Calculated properties

CaCdO2 (space group P4/mmm), +2.4% biaxial strain in the (001) plane / PET-OMAD-S (machine-learned potential) / softest optical mode frequency at q = 0 (negative if unstable) 124.0 1/cm
H2Li5P (space group P4/mmm) / PBE+D3(BJ) / softest optical mode frequency at q = 0 (negative if unstable) 249.1 1/cm